Calculated properties

crystal & system & method & remark & C_Q(¹⁷O) [MHz] \\
\hline
amorphous indium gallium zinc oxide with an atomic ratio of In:Ga:Zn = 2:3:1 & O atom (bonded to 1 In, 1 Ga and 1 Zn; 3.63 Å from the defect) at an O vacancy with one H 2.5 Å away (charge -1; as H on metal; the missing O was bonded to 2 Ga and 1 Zn; the metals nearest to the vacant site are Ga at 1.4 Å, Zn at 1.6 Å, Ga at 2.9 Å, Ga at 3.4 Å and Zn at 3.4 Å) & LAK on r²SCAN geometries & such values missed their lab check; a learned potential made the glass; metals trap two of the electrons, and in HSE06 such forms are almost never as stable as charge +1 & 5.49 \\
a-InGaO (In:Ga = 1:5) & O atom (bonded to 1 In and 2 Ga; 2.60 Å from the defect) at interstitial H (charge +1; as a hydroxyl; nearest metals Ga at 2.4 Å, Ga at 2.6 Å, Ga at 2.9 Å, Ga at 2.9 Å and In at 3.1 Å) & HSE06 on r²SCAN geometries & such values missed their lab check; a learned potential made the glass; includes a lasting rearrangement of the glass; the sign means little, as η is near 1 & -5.61 \\